First-principles data

Formula & Symmetry & System & Functional & Result \\
\hline
Zr2MoCu & P4/mmm & (110) surface, 9.4 Å film & MACE-MPA-0 (machine-learned potential) & surface energy per unit area 1.79 J m-2 \\
tetragonal BaCaLa & P4/nmm & - & HSE & density of electronic states g(E) within roughly 0.2 eV on either side of the Fermi level 1.088 states/eV per atom \\
tetragonal Pt$_{5}$PdCu$_{4}$ & P4/mmm & (110) surface, film thickness 5.8 Å & PET-OMat-S (machine-learned potential) & surface energy per unit area 1.80 J m-2 \\
tetragonal Co$_{3}$Ni$_{2}$Si$_{5}$ & P4/mmm & (110) surface, film thickness 5.9 Å & GGA-PBEsol & WF 4.92 eV \\